Computed values

According to SOGGA, Ba2H3Br (P-3m1) has a static dielectric constant of 10.6.